Crystal & Case & Functional & Remark & Bader charge of Ru (at the start of migration) [e] & Net spin moment (at the start of migration) [μB] & Distance from Ru to its nearest atom (at the start of migration) [Å] & Strain energy of the glass (at the start of migration) [eV] \\
\hline
an extra Ru atom in amorphous La2Hf2O7 & charge 0, mean over cells & r²SCAN & a learned potential made the glass & 0.15 & 0.0 & 2.11 & 1.04 \\